According to hybrid DFT (HSE06), In3Ga3N2As4 (Cm) has a calculated energy separation between the highest filled and lowest empty states of 0.030 eV.
According to hybrid DFT (HSE06), a neutral Sn antisite on the Ge site (Sn_Ge) (site 2 of 3) in SnGe3S2Se2 (R3m) (32-atom cell) has a calculated energy separation between the highest filled and lowest empty states of 0.157 eV.
According to rev-vdW-DF2, S substituting for P (site 1 of 3) in In7N2P3As2 (P1) (1 in 6) has a calculated energy separation between the highest filled and lowest empty states of 0.000 eV.
According to DFT-PBEsol, a neutral Fe vacancy in AgFeI4 (I-4) (30-atom cell) (remark: not the ground state) has a calculated energy separation between the highest filled and lowest empty states of 0.000 eV.
At the DFT (r2SCAN) level, Au on the In site (Au_In) in zincblende InN (1 in 27) shows a calculated energy separation between the highest filled and lowest empty states of 0.000 eV.
At the hybrid DFT (HSE06) level, Sn on the Sb site (Sn_Sb) (site 3 of 3) in In3Ga2Sb5 (F222) (1 in 15) shows a calculated energy separation between the highest filled and lowest empty states of 0.000 eV.
According to optB88-vdW, Si on the Ti site (Si_Ti) in 1T-TiS2 (P-3m1) (1 in 9) has a calculated energy separation between the highest filled and lowest empty states of 0.000 eV.
At the DFT-PBEsol level, a neutral Sn antisite on the Li site (Sn_Li) (site 1 of 2) in wurtz-kesterite Li2CoSnS4 (32-atom cell) shows a calculated energy separation between the highest filled and lowest empty states of 0.000 eV.
According to DFT-PBEsol, Sn2Bi10Se9O12 (Cm) (far pair) has a calculated energy separation between the highest filled and lowest empty states of 0.166 eV.
At the HSE06+D3(BJ) level, N on the S site (N_S) (site 1 of 6) in HfZrTiS6 (P3m1) (1 in 24) shows a calculated energy separation between the highest filled and lowest empty states of 0.000 eV.
At the DFT (LDA) level, a neutral Sb vacancy (site 6 of 6) in Ga5Al3As2Sb6 (Pm) (32-atom cell) shows a calculated energy separation between the highest filled and lowest empty states of 0.000 eV.
According to hybrid DFT (HSE06), neutral interstitial As (As_i) in Ga4PAs3 (Pm) (32-atom cell) has a calculated energy separation between the highest filled and lowest empty states of 0.000 eV.
According to LAK, In on the Hf site (In_Hf) in HfSnO4 (Pmn21) (1 in 4) has a calculated energy separation between the highest filled and lowest empty states of 0.000 eV.
According to hybrid DFT (HSE06), a neutral Au antisite on the Si site (Au_Si) in RbAu3Si (R3) (35-atom cell) has a calculated energy separation between the highest filled and lowest empty states of 0.000 eV.
According to AK13, Ge on the Al site (Ge_Al) (site 2 of 2) in InAlSb2 (R3m) (1 in 8) (remark: doubtful: the moment doesn't fit the electron count, so bands are partly filled on this k-mesh) has a calculated energy separation between the highest filled and lowest empty states of 0.000 eV.
According to rev-vdW-DF2, Ti2SnPtS8 (P3m1) has a calculated energy separation between the highest filled and lowest empty states of 0.073 eV.
At the HISS level, Co substituting for Fe (4-fold site) in H3Fe2O3Cl (R-3m) (1 in 8) shows a calculated energy separation between the highest filled and lowest empty states of 4.328 eV, a total magnetization of the cell of 31 μB and a maximum local spin moment of 3.632 μB.
According to r2SCAN+D3(BJ), Te on the S site (Te_S) (site 2 of 4) in Zr2TiSnS8 (P2/m) (1 in 16) has a calculated energy separation between the highest filled and lowest empty states of 0.000 eV.
At the TM level, Zn on the In site (Zn_In) in InAl4BAs6 (P3m1) (1 in 4) (remark: doubtful: the moment doesn't fit the electron count, so bands are partly filled on this k-mesh) shows a calculated energy separation between the highest filled and lowest empty states of 0.000 eV.
According to DFT (r2SCAN), Al on the Hg site (Al_Hg) (site 8 of 8) in Cd2Hg8S5Se5 (Cm) (1 in 16) has a calculated energy separation between the highest filled and lowest empty states of 0.000 eV.
According to vdW-DF-C09, Sr4In8O15N (Pm) has a calculated energy separation between the highest filled and lowest empty states of 0.359 eV.
At the hybrid DFT (HSE06) level, NaBiF6 (R-3) shows a calculated energy separation between the highest filled and lowest empty states of 5.368 eV.
At the hybrid DFT (HSE06) level, a neutral In antisite on the As site (In_As) (site 2 of 4) in In5AlAs4Sb2 (P3m1) (36-atom cell) (remark: doubtful: a hybrid seldom loses a moment, so this one has probably kept a false state from its start) shows a calculated energy separation between the highest filled and lowest empty states of 0.000 eV, a total magnetization of the cell of 0.000 μB and a maximum local spin moment of 0.000 μB.
At the DFT (LDA) level, a neutral As vacancy (site 4 of 4) in In3Ga3P2As4 (P1) (24-atom cell) shows a calculated energy separation between the highest filled and lowest empty states of 0.000 eV.